Formula, Case, Method, Remark, Nuclear quadrupole coupling constant C_Q of ¹⁷O [MHz], Electric-field-gradient (EFG) asymmetry η
amorphous In-Zn oxide (In:Zn = 5:1), "O atom (bonded to 2 In and 2 Zn at 2.03 to 2.25 Å) (the lower in coupling of 2 such), defect-free, quenched sample 5", r²SCAN, such values missed their lab check; a learned potential made the glass, 2.25, 0.62